Computed values

With r²SCAN, we obtain for LaMn2B6 (space group Immm, No. 71) a formation energy of -0.52 eV/atom.